Formula & Symmetry & System & Theory & Result & measured \\
\hline
Ga6AlP3As4 & R3m & -1% biaxial strain in the (0001) plane & GFN1-xTB (tight binding) & energy relative to the unstrained cell 1.975 meV/atom; mean in-plane stress, positive in tension -1.405 GPa & - \\
orthorhombic BaPbZr$_2$O$_6$ & Amm2 & +4.5% (001) biaxial strain & PBE0@PBE & calculated band gap 5.40 eV & - \\
trigonal SiSSe & P3m1 & - & r²SCAN+rVV10 & volume 19.9 Å³/atom & - \\
cubic K$_2$NbSbO$_6$ & Fm$\bar{3}$m & - & SevenNet-0 (machine-learned potential) & volume 13.2 Å³/atom & - \\
CrWCN & R3m & - & AM05 & net magnetic moment 0.25 μB/atom & - \\
monoclinic Hf$_2$ZrTiN$_4$ & P2/m & - & MACE-MPA-0 (machine-learned potential) & shear modulus (Hill average) 135.9 GPa; Young's modulus (Hill average) 348.0 GPa; Poisson's ratio (Hill average) 0.281; longitudinal speed of sound in a polycrystal 6.652 km/s; transverse speed of sound in a polycrystal 3.673 km/s; elastic Debye temperature 541.7 K & - \\
AlInSb2 & P-4m2 & +1.5% uniaxial strain along [001], other dimensions held & HSE06@PBE & calculated band gap 1.20 eV & - \\
rhombohedral In$_3$AlO$_6$ & R3 & -2.4% (10$\bar{1}$0) biaxial strain & PBE & calculated band gap 1.66 eV & - \\
orthorhombic In$_4$PAs$_2$Sb & Amm2 & -0.8% uniaxial deformation along [010] & MACE-MPA-0 (machine-learned potential) & energy relative to the unstrained cell 0.319 meV/atom; uniaxial stress, positive in tension -0.423 GPa & - \\
Hf4ZrN5 & R-3m & - & PBEsol & formation energy -1.98 eV/atom & - \\
orthorhombic WO$_3$ (tungstic oxide) & Cmcm & -2% uniaxial deformation along [100] & PBEsol & mean electron effective mass 0.36 m_e & unstrained WO3 (P21/c): electron mass = 0.9 m_e (298 K, approximate value) \\
trigonal GaAl$_2$AsSb$_2$ & P3m1 & -2.25% (0001) biaxial strain & B3PW91 & calculated smallest direct gap 1.178 eV & - \\